| Compound | Symmetry | Theory | Result |
|---|---|---|---|
| Pd<sub>3</sub>Co<sub>4</sub> | #139 | r²SCAN | mean Bader basin volume (Co) 11.0 Å³; mean Bader basin volume (Pd) 15.0 Å³ |
| manganese metal | #229 | r²SCAN | electrons per atom (filled shells, Mn 3d) 5.6; band centre from the Fermi level (filled shells, Mn 3d) -3.59 eV |
| WK<sub>3</sub>OS<sub>3</sub>Cl | #29 | r2SCAN+rVV10 shifted to the HSE06 gap | refractive index at 589 nm (along a) 2.07; refractive index at 589 nm (along b) 2.11; refractive index at 589 nm (along c) 2.04 |
| cobalt pyroarsenate | #1 | r2SCAN+U shifted to the HSE06 gap | refractive index at 589 nm (at 32° from a) 1.89; refractive index at 589 nm (at 38° from b) 1.90; refractive index at 589 nm (at 50° from c) 1.91 |
| AgZnInF6 | P-31c | r²SCAN | electron density of states mass 0.50 m_e; effective density of conduction states at 300 K 8.9e+18 per cm³; distance to the next conduction band 1.34 eV; hole mass 5.9 m_e; hole density of states mass 18 m_e; effective density of valence states at 300 K 2e+21 per cm³ |
| ScMoFe4 | F-43m | r²SCAN | states at the Fermi level 1.10 per eV per atom |
| C4H8N4O2 | P-1 | r2SCAN+rVV10 | formation energy -0.45 eV/atom |
| Ca<sub>2</sub>Rb<sub>2</sub>AsP | #99 | r2SCAN+rVV10 shifted to the HSE06 gap | refractive index at long wavelengths 2.33; electronic permittivity 5.43; refractive index at 589 nm 2.63; birefringence at long wavelengths 0.017; birefringence at 589 nm 0.006; onset of direct absorption at 1 per μm 2.56 eV |